DFT results

| Formula | Space group | System | Functional | Remark | Result |
|---|---|---|---|---|---|
| Si(OEt)4 adsorbed on bare Mo(110) | - | coverage 0.89 × 10¹⁴ cm⁻², molecular state | rev-vdW-DF2 | the same calculation in r2SCAN+rVV10 missed its lab check; partly dissociated, with a bond stretched by over 18% | adsorption energy (negative if bound) -2.06 eV |
| AlH2(CH3CH(CH3)O) adsorbed at the Al-terminated (110) face of Al3Ti | - | - | detailed balance with unit sticking on r2SCAN+rVV10//rev-vdW-DF2 | the same calculation in rev-vdW-DF2 missed its lab check on binding energies | log10 of the desorption rate constant in s⁻¹ (200 °C) -9.2; log10 of the desorption rate constant in s⁻¹ (300 °C) -4.4; log10 of the desorption rate constant in s⁻¹ (400 °C) -1.1 |
| RuSi | Pm-3m | Cl at a vacancy trap on the Si sublattice | PBEsol on rescaled r2SCAN geometries | not checked against measurements; the small cell strains the interstitial, raising its energy | log10 of the vacancies per host atom needed to trap half of the Cl (100 °C) -73.9; log10 of the vacancies per host atom needed to trap half of the Cl (400 °C) -41.1; log10 of the vacancies per host atom needed to trap half of the Cl (800 °C) -25.9 |
| first transition state in the aqueous cleavage of the Si-N bond of Si(NH2)3-NH2 (a cluster model of silicon nitride) by H3PO4 with H3O⁺ | - | 3 further explicit waters, etchant at 1 mol/L, its parts already together, associative path; at this point: Si-O forms | B3LYP-D4/C-PCM | - | Si-N distance (bond to the leaving group) 1.885 Å; magnitude of the imaginary frequency 155 cm-1; Si-O distance (forming bond) 2.325 Å; angle between the forming bond and the bond to the leaving group 161 degrees |